Simulation summary

ordered RuSn₀.₇₅Si₀.₂₅ (space group No. 146) was studied in PET-OMat-S (machine-learned potential), where its K0 equals 150 GPa.
Within PET-OMAD-S (machine-learned potential), Na₂AgInP₂ (sodium silver indium phosphide) (space group No. 115) is found to have a K0 of 43 GPa.
Within MACE-MPA-0 (machine-learned potential), NbTi₃O₈ (niobium titanium oxide) (space group No. 25) is found to have a K0 of 98 GPa.
Within PET-OMAD-S (machine-learned potential), Ge₃P₄ (space group No. 176) is found to have a K0 of 49 GPa.
Within MACE-MPA-0 (machine-learned potential), FeCo₄Ni₃ intermetallic (space group No. 115) is found to have a K0 of 197 GPa.
Within GGA-PBEsol, Mg3Sn (space group P63/mmc) is found to have a K0 of 44 GPa.
AlY6Li (space group P-6m2) was studied in PET-MAD-S 1.6 (machine-learned potential), where its K0 equals 39 GPa.
rock-salt TiC (space group Fm-3m) was studied in GGA-PBEsol, where its K0 equals 271 GPa. Experimentally, it has a bulk modulus of 242 GPa (cubic, polycrystal, 293 K).